Simulation summary

With r2SCAN, we obtain for a (10-10) slab of YRh3 in P63/mmc a r2SCAN molecular adsorption energy of N2 of -1.35 eV. Calculations on PdPt3Sc4O14 in R-3m with r2SCAN yield a modulus of rigidity (G) of 114 GPa and a Young modulus of 293 GPa.